DFT results

MoO₂F₂ + Si → MoO₂F + SiF reaction with all species adsorbed on Mo(110) | rev-vdW-DF2 | length of the breaking Mo-F bond in the transition state: 1.99 Å | r(F···Si) of the newly forming bond in the transition structure: 2.29 Å | ν‡ (magnitude of the imaginary frequency, fixed slab): 154 cm^-1 | net Bader charge on the adsorbate in the activated complex: -1.94 e | ZPE(TS) − ZPE(reactant state): -0.02 eV